Calculated properties

Task: estimate the optB88-vdW//rev-vdW-DF2 result for SiHCH$_3$ adsorbate on Ru/Si-terminated RuSi(110) in the CsCl structure (remark: the same calculation in rev-vdW-DF2 missed its lab check).
Answer: formation energy (gas-phase references: CH$_4$, SiH$_4$, H$_2$) -0.53 eV

Task: estimate the PBEsol result for antipolar orthorhombic (Pbca) ZrO2 with La on 6.25% of the cation sites and Nb on 6.25% of the cation sites (stress-free, one quasi-random Zr28La2Nb2O64 cell) (remark: not checked against measurements).
Answer: E − E_Pca2_1 -9.9 meV per formula unit

Task: estimate the r²SCAN result for W solute in Ir (Fm$\bar{3}$m, #225) (remark: this method missed its lab check on differences between solutes).
Answer: equilibrium activation enthalpy of vacancy-assisted diffusion, with its most stable site as the zero of energy 4.85 eV

Task: estimate the RPBE result for a 5-atom Co cluster on TiN(111), with a full layer of O in the places of the next N (unreacted with the surface) (remark: the same calculation in r2SCAN+rVV10 missed its lab check; an idealized termination).
Answer: energy of the heaped or upright form less the flat-lying form -0.37 eV

Task: estimate the PBEsol (partly with r²SCAN force constants) + T-matrix and Boltzmann transport result for the point defect H$_{\mathrm{P}}$ in B3 AlP (neutral charge state, relaxed off-site H, interstitial-vacancy-like configuration) (remark: the same calculation in r2SCAN missed its lab check).
Answer: lattice contribution to the thermal conductivity at 300 K with 1 × 10¹⁷ defects per cm³ 82.3 W/mK, phononic thermal conductivity at 300 K with 1 × 10¹⁸ defects per cubic centimeter 79.3 W/mK, lattice thermal conductivity (LTC) with 1 × 10^19 defects/cm^3 at T = 300 K 63.4 W/mK, κ$_L$ at 300 K with 1 × 10²⁰ defects/cm³ 31.6 W/mK and κ$_L$ at 300 K with 1 × 10²¹ defects/cm³ 10.6 W/mK

Q: What does HSE06 on r²SCAN geometries give for an O atom (bonded to 1 In, 1 Ga and 1 Zn at 1.80 to 2.13 Å) in amorphous InGaZnO4 (cooled at 270 K/ps) (defect-free, quenched sample 6) (remark: such values missed their lab check; a learned potential made the glass)?
A: The oxygen-17 quadrupolar coupling C_Q is 4.47 MHz.

Task: estimate the DD-RSH-CAM result for the point defect Cr$_{\mathrm{Ti}}$ in tetragonal PbTiO$_3$.
Answer: nearest-neighbour Cr–O distance, charge state +1 1.55 Å, Cr dopant offset from the lattice site at q = +1 0.05 Å, nearest-neighbour Cr–O distance, charge state 0 1.66 Å, Cr dopant offset from the lattice site at q = 0 0.06 Å, nearest-neighbour Cr–O distance, charge state -1 1.88 Å and Cr dopant offset from the lattice site at q = -1 0.13 Å

Task: estimate the transition-state theory with Eckart tunneling on ωB97M-V//ωB97X-D3(BJ) result for SiH$_2$I$_2$ + Zn(C$_2$H$_5$)$_2$ → SiH$_2$ICH$_2$CH$_3$ + Zn(C$_2$H$_5$)I (gas-phase ligand exchange) (remark: not checked against measurements).
Answer: log10 rate constant (cm3 molecule-1 s-1, 100 °C, high-P limit) -25.3, log10 rate constant (cm3 molecule-1 s-1, 200 °C, high-P limit) -23.4, log10 rate constant (cm3 molecule-1 s-1, 300 °C, high-P limit) -22.0 and log10 rate constant (cm3 molecule-1 s-1, 400 °C, high-P limit) -21.1

Q: What does PBEsol give for a single Mo adatom on the Cu(111) surface whose outermost layer is one-quarter Ag (remark: not checked against measurements; the added element's arrangement is assumed)?
A: The lowest hopping diffusion barrier is 0.398 eV.

Task: estimate the r²SCAN+rVV10 result for the reaction Ru(tmm)(CO)3 → Ru(tmm)(CO)2* + CO* (Ru(tmm)(CO)3 = tricarbonyl(trimethylenemethane)ruthenium) at a full inhibitor layer of acetylacetone (enol) (bound by Hacac → C5H7O2* + ½ H2; 3.3 per nm²), less one molecule per cell, on bare Mo(110) slab (in-plane cell area 1.54 nm²) (remark: not checked against measurements).
Answer: reaction energy before product desorption, relative to the separated reactants -1.42 eV

Q: What does r²SCAN give for a Ga atom (with a share of the trapped electrons; neighbours O at 1.86, 1.88 and 1.97 Å; nearest metal In at 2.61 Å; 4.73 Å from the defect) at interstitial H (charge -1; as a hydroxyl; nearest metals In at 2.3 Å, In at 2.4 Å, In at 2.4 Å, In at 2.8 Å and In at 2.9 Å) in a-InGaZnO (In:Ga:Zn = 3:1:2) (remark: not checked against measurements; a learned potential made the glass; it may ionize in a larger cell; metals trap two of the electrons, and in HSE06 such forms are almost never as stable as charge +1; without the cell's charged background, about 0.2 eV higher per unit of positive charge; with the core hole its sign may differ)?
A: The Ga 1s binding energy shift in the initial-state approximation, relative to the Ga mean in the pristine film is 0.13 eV and the ΔE$_B$(Ga 1s, initial state) with respect to the same site in the defect-free cell is 0.13 eV.

Task: estimate the r²SCAN result for the asymmetric 61.9° grain boundary (1 -5 5)/(-7 -1 1) (Σ17) in fluorite NiSi2.
Answer: interface excess volume per area 0.20 Å, d$_{min}$(Si-Si) 2.37 Å, smallest distance between an silicon atom and any nickel atom 2.26 Å and d$_{min}$(Ni-Ni) 2.55 Å

Task: estimate the r²SCAN+rVV10 result for perovskite-structured SrHfO$_3$ with 1 vacancy on the Sr sublattice and 1 on the O sublattice per 8 f.u. (unstressed, most stable arrangement identified, Pm space group) (remark: not checked against measurements).
Answer: theoretical energy band gap 3.21 eV

Task: estimate the rev-vdW-DF2//r²SCAN+rVV10 result for the reaction O-H* + Ru(tmm)(CO)3 → O-Ru(CO)3(tmm·H)* (Ru(tmm)(CO)3 = tricarbonyl(trimethylenemethane)ruthenium) at a full inhibitor layer of (dimethylamino)trimethylsilane (bound by SiMe3(NMe2) + H* → SiC3H9* + C2H7N; 3.0 per nm²), less one molecule per cell, on hydroxylated monoclinic ZrO$_2$($\bar{1}$11) with 4.5 bridging OH nm⁻² (in-plane cell area 1.33 nm²) (remark: not checked against measurements).
Answer: transition-state energy referenced to the reactants at infinite separation 0.71 eV, surface reaction barrier starting from the adsorbed state 1.38 eV, inhibitor-induced shift in transition-state energy (inhibited minus uninhibited surface, each at its best site) 0.32 eV and reaction energy before product desorption, relative to the separated reactants 0.27 eV

Q: What does PBEsol on HSE06 geometries give for Ge on Si's site next to interstitial H in alpha-quartz SiO2 (P3221) (charge 0, spin 1/2, about C1 symmetry, nucleus: H with 1 O at 0.97 Å, part of the defect, 2.79 Å from the atom with the most spin) (remark: this charge is never the stable one)?
A: The isotropic hyperfine constant a of the ¹H nucleus is 0.28 MHz, the electron–nuclear dipolar coupling A$_{dip}$ of ¹H (A∥ = A$_{iso}$ + 2A_dip) is 1.58 MHz and the spin-up minus spin-down electron count in the atom's Voronoi cell is 0.003 electrons.

Task: estimate the transition-state theory on HSE06-D3(BJ)//r²SCAN+rVV10 result for the reaction [C6H5S]* + HfCl4 → Cl* + [C6H5S]HfCl3 at a full inhibitor layer of benzenethiol (bound by PhSH + NH2* → C6H5S* + NH3; 3.4 per nm²) on amorphous Si$_3$N$_4$ film surface with NH$_2$ and NH site densities of 4.3 and 4.3 nm⁻², respectively (1.16 nm² supercell, gas pressure 10 Pa) (remark: not checked against measurements; its edge-sharing tetrahedra may be unusually reactive; one patch of a glass that a learned potential made; the slab has a lower form; with estimated vibrations).
Answer: log10 of the surface reaction rate constant relative to the adsorbed state, k in s⁻¹, T = 250 °C -9.5